[DFT-r2SCAN] α-Al2O3 [R-3c], C on Al's site next to a vacancy of O, net spin 1 μB at charge 0 and 2 μB at charge -1 (remark: it has rearranged away from the named sites; one charge is never the lowest (negative U); the same atoms are lower as another defect; a lower electronic state was found; one vibration describes it poorly; such values missed their lab check): Huang–Rhys factor S for relaxation in charge state 0 from the geometry of charge state -1 = 21, effective phonon frequency ħΩ for charge state 0 in the 0/-1 configuration coordinate diagram = 85 meV, Huang–Rhys factor S for relaxation in charge state -1 from the geometry of charge state 0 = 63, effective phonon frequency ħΩ for charge state -1 in the 0/-1 configuration coordinate diagram = 56 meV
[r2SCAN+rVV10] Pb/1H-MoTe2 monolayer with one upper-face Te monovacancy (one Pb atom, no substrate) (remark: not checked against measurements; assumes that the spin changes freely): through-layer migration barrier for an atom landing on the upper face, relative to its landing site = 4.32 eV, through-layer migration barrier for an atom landing on the lower face, relative to its landing site = 1.97 eV
[PBEsol ΔSCF on r2SCAN+rVV10 geometries] bare m-ZrO2(-111) surface, Si atom (in Cl2Si; bonded to 2 Cl, and to 2 O of the surface) of the adsorbed product of the step SiCl3* → SiCl2* + Cl* (earlier: Si2Cl6 dissociates at its bond to SiCl3; SiCl3 = trichlorosilyl), coverage 0.75 per nm² (remark: not checked against measurements; the product may have lower forms): Si 2p3/2 BE shift (reference: Si attached to Si and 3 Cl in Si2Cl6 vapor) = -1.98 eV
[DFT-r2SCAN] ordered inverse spinel SnZn2O4 [P4122], boron in an interstitial position (B_i): nearest-neighbor B-O distance (charge state +3) = 1.40 Å
[r2SCAN+rVV10] free-standing (100) slab of polar orthorhombic (Pca21) Hf0.5Zr0.5O2 with 6 cation layers, polar axis c, Hf and Zr in alternate planes, 1×2 cell, bare, doped with 1 Be for Hf and 1 O vacancy per 51 Å² cell, dopants in the outermost cation layer at the face with the lower vacuum level before doping (remark: not checked against measurements): E_sol per Be (wurtzite BeO → monoclinic HfO2) = 0.233 eV per Be, doping-induced shift in the vacuum-level offset (high-E_vac side minus low-E_vac side, as assigned before doping) = 0.02 eV
[r2SCAN on HSE06 geometries] A-type La2O3, carbon substitutional on oxygen (C_O), charge 0, spin 1, on the O site with 6 La at a mean 2.73 Å, about C2h symmetry, nucleus: La with 7 O at 2.36 to 2.74 Å, 5.14 Å from the atom with the most spin, mean of 4 alike: integrated spin magnetization in the atom's Voronoi volume = 0.001 electrons
[B3LYP-D4/C-PCM] Sn-N scission by HF2⁻ at an oxidized Sn nitride surface (aqueous, cluster model Sn(OH)3-NHSn(OH)3), 3 further explicit waters, etchant at 1 mol/L, a path on which the metal first binds the new group (remark: this method missed its lab check; the metal has fewer neighbors than in many solids, so may react far more easily than its film; the metal may hold too few waters; ωB97M-V's barriers on metals are below measured ones; forms with a further bridge, which can be much lower, were left out): Gibbs free energy increase at 25 °C between the two points that define the ωB97M-V barrier = 77.1 kJ mol⁻¹
[harmonic transition-state theory on rev-vdW-DF2] reaction AlH2(Cp)* → AlH2* + (Cp)* on Al/Cu-terminated η2-CuAl(001) (axes b < c < a) (remark: this method missed its lab check on barriers; the saddle has no imaginary mode on a rigid slab): log10(k_f/s⁻¹) at 200 °C = 7.2, log10(k_f/s⁻¹) at 300 °C = 8.0, log10(k_f/s⁻¹) at 400 °C = 8.6, common logarithm of the rate constant of the back reaction in s⁻¹ per site, at 300 °C and unit coverages = 6.7, log10 γ at 300 °C, γ = reaction probability per gas-surface collision = 0.0
[RPBE ΔSCF on r2SCAN+rVV10 geometries] pristine Ir(111), C atom (in C2H5; bonded to 2 H and C, and to Ir of the surface; one of 2 alike) of reacted GaEt3 (split into C2H5Ga (on Ir) and 2 × C2H5 (on Ir)), coverage 0.98 per nm² (remark: not checked against measurements; other products may be lower): core-level C 1s binding-energy shift (relative to C bonded to 2 H, C and Ga in gaseous GaEt3, after adding the adsorbate-free surface's work function) = -1.04 eV
[PBEsol ΔSCF on r2SCAN+rVV10 geometries] hydroxylated wurtzite ZnO(0001), with 5.6 bridging OH per nm², S atom (bonded to H and C, and to Zn of the surface; donating an H bond to O) of intact adsorbed EtSH, coverage 0.92 per nm² (remark: not checked against measurements; the slab has an unscreened polarization field; at best metastable, as a reacted form is lower; a bond of the surface opens): S 2p3/2 BE shift from S bonded to H and C in ethyl mercaptan vapor = -1.94 eV
[ωB97M-V/SMD//B3LYP-D4] wet-chemical oxidation of the Ga-As bond in GaAs (Ga(OH)2(H2O)-AsH2 cluster) by aqueous H2O2 containing H3O⁺, 3 further explicit waters, etchant at 1 mol/L, its parts already together, multistep oxidation (remark: this method missed its lab check; includes the metal's uptake of water; the metal may hold too few waters): electronic energy of TS1 (Ga–O bond formation and H transfer) relative to the separated reactants = -55.2 kJ mol⁻¹, INT electronic energy vs. separated reactants (non-water ligand added to metal, target bond unbroken) = -94.2 kJ mol⁻¹
[DFT-r2SCAN] polar orthorhombic HfO2 with Ce substituting for 12.5% of the cations, (001) film at +2% biaxial strain, one quasi-random Hf28Ce4O64 cell, uniform polarization reversal with the polar and spacer layers swapping roles (remark: not checked against measurements): polarization switching barrier = 11.4 meV per formula unit, E_reversed − E_initial (dopants fixed in place) = 5.0 meV per formula unit, spontaneous polarisation along c, taken as half the switched charge = 38.6 μC cm⁻²